Calculated properties

We ran DFT-r2SCAN on W2NiB2 in Immm and found that its shear modulus of elasticity is 210 GPa and its Young's modulus of elasticity is 525 GPa.
When Li2Mg3W5N10 in Cmcm is calculated with DFT-r2SCAN, the shear modulus of elasticity is 180 GPa and the Young's modulus of elasticity is 435 GPa.
We ran DFT-r2SCAN on Ba6Y6RhPd24Zn8 in Pm-3m and found that its shear modulus of elasticity is 34 GPa and its Young's modulus of elasticity is 91 GPa.
We ran DFT-r2SCAN on Sc3Hf3Pd2Al4 in F-43m and found that its shear modulus of elasticity is 61 GPa and its Young's modulus of elasticity is 155 GPa.
We ran DFT-r2SCAN on CsSrRu4As4 in Cmmm and found that its shear modulus of elasticity is 31 GPa and its Young's modulus of elasticity is 80 GPa.
We ran DFT-r2SCAN on PrPd2Ga2 in P4/nmm and found that its shear modulus of elasticity is 18 GPa and its Young's modulus of elasticity is 52 GPa.
When BeSiAs2 in Pna21 is calculated with r2SCAN+rVV10, the shear modulus of elasticity is 63 GPa and the Young's modulus of elasticity is 152 GPa.
When Ca5Ag2Sb in I4/mcm is calculated with r2SCAN+rVV10, the shear modulus of elasticity is 18 GPa and the Young's modulus of elasticity is 47 GPa.
When BaPd2Zn2 in I4/mmm is calculated with DFT-r2SCAN, the shear modulus of elasticity is 21 GPa and the Young's modulus of elasticity is 57 GPa.
We ran DFT-r2SCAN on Ca3Al2P4 in C2/c and found that its shear modulus of elasticity is 39 GPa and its Young's modulus of elasticity is 98 GPa.
When In2P3N7 in P-421m is calculated with DFT-r2SCAN, the shear modulus of elasticity is 86 GPa and the Young's modulus of elasticity is 226 GPa.
When CaPd4Al in Cmmm is calculated with DFT-r2SCAN, the shear modulus of elasticity is 45 GPa and the Young's modulus of elasticity is 119 GPa.
We ran r2SCAN+rVV10 on Y2ThO4ClF in P-3m1 and found that its shear modulus of elasticity is 43 GPa and its Young's modulus of elasticity is 110 GPa.
We ran DFT-r2SCAN on Ir2Ga in Pbam and found that its shear modulus of elasticity is 129 GPa and its Young's modulus of elasticity is 335 GPa.
When EuB2O4 in C2/c is calculated with DFT-r2SCAN, the shear modulus of elasticity is 45 GPa and the Young's modulus of elasticity is 117 GPa.
We ran DFT-r2SCAN on LaNi2Zn3 in Amm2 and found that its shear modulus of elasticity is 32 GPa and its Young's modulus of elasticity is 87 GPa.
When Zr2N2Te in Pnma is calculated with r2SCAN+rVV10, the shear modulus of elasticity is 44 GPa and the Young's modulus of elasticity is 115 GPa.
We ran DFT-r2SCAN on Zr2NbVSi2 in P-4m2 and found that its shear modulus of elasticity is 72 GPa and its Young's modulus of elasticity is 188 GPa.
We ran DFT-r2SCAN on Er8Os5Cu3 in P4/mmm and found that its shear modulus of elasticity is 57 GPa and its Young's modulus of elasticity is 149 GPa.
We ran DFT-r2SCAN on V2P in Pnma and found that its shear modulus of elasticity is 116 GPa and its Young's modulus of elasticity is 295 GPa.
We ran DFT-r2SCAN on AcAlO3 in Pm-3m and found that its shear modulus of elasticity is 135 GPa and its Young's modulus of elasticity is 331 GPa.
When BaCaLa6Cu4N8 in Amm2 is calculated with DFT-r2SCAN, the shear modulus of elasticity is 52 GPa and the Young's modulus of elasticity is 134 GPa.
We ran DFT-r2SCAN on HfNiPd2 in P63/mmc and found that its shear modulus of elasticity is 86 GPa and its Young's modulus of elasticity is 224 GPa.
We ran DFT-r2SCAN on Li11Ti5O16 in P-1 and found that its shear modulus of elasticity is 73 GPa and its Young's modulus of elasticity is 180 GPa.
We ran DFT-r2SCAN on NiB32As32 in P-43m and found that its shear modulus of elasticity is 127 GPa and its Young's modulus of elasticity is 294 GPa.
We ran r2SCAN+rVV10 on Sc2HfTe2 in I4/mmm and found that its shear modulus of elasticity is 31 GPa and its Young's modulus of elasticity is 74 GPa.
When Ho2ScNi2 in R-3 is calculated with DFT-r2SCAN, the shear modulus of elasticity is 9 GPa and the Young's modulus of elasticity is 25 GPa.
When LiGdMgN2 in P2/m is calculated with DFT-r2SCAN, the shear modulus of elasticity is 96 GPa and the Young's modulus of elasticity is 230 GPa.
When Ti12Al7Si17 in Amm2 is calculated with DFT-PBEsol, the shear modulus of elasticity is 105 GPa and the Young's modulus of elasticity is 249 GPa.
We ran DFT-r2SCAN on URu2Si2 in I4/mmm and found that its shear modulus of elasticity is 92 GPa and its Young's modulus of elasticity is 234 GPa.
When Cd2O(O2) in P21/c is calculated with DFT-r2SCAN, the shear modulus of elasticity is 31 GPa and the Young's modulus of elasticity is 86 GPa.
We ran DFT-PBEsol on HfNbC2 in P4/nmm and found that its shear modulus of elasticity is 207 GPa and its Young's modulus of elasticity is 498 GPa.